Calculated properties

| crystal | space group | case | method | remark | result |
|---|---|---|---|---|---|
| gas-phase oxidative addition Ir(C2H4)Cp + H2O → IrH(C2H4)Cp(OH) | - | - | ωB97X-D3(BJ) | - | separation in the product of the oxygen and hydrogen atoms whose bond was cleaved 2.40 Å; MBO(O···H) for the cleaved bond in the product 0.00; d(Ir–O) of the new bond in the product 2.03 Å; MBO(Ir–O) for the new bond in the product 0.80; d(Ir–H) of the new bond in the product 1.58 Å; MBO(Ir–H) for the new bond in the product 0.86 |
| Σ7 (321)[-111] symmetric tilt grain boundary in CsCl-type RuAl | - | - | RPBE | not checked against measurements; the work of separation may be too high; may not be converged | W_sep (work of separation) 3.25 J/m² |
| W(110) (clean surface) | - | reaction HfCl4 → HfCl3* + Cl* at a full inhibitor layer of isopropanol (bound by iPrOH → C3H7O* + ½ H2; 4.0 per nm²), less one molecule per cell,, 1.48 nm² supercell | rev-vdW-DF2//r2SCAN+rVV10 | not checked against measurements | E(adsorbed products) − E(separated reactants) -2.26 eV |
| copper | Fm-3m, cubic | freestanding (111) thin film (t = 1.86 nm), thickness: 9 atomic layers, adsorbate: N (ordered, top side only), coverage: 9 atoms/nm² | DFT (r2SCAN) | the adsorbed layer is unstable against desorbing as molecules | adsorbate height h_N measured from the film's topmost atom 0.98 Å; minimum distance between adsorbed N and its nearest Cu neighbor 1.81 Å |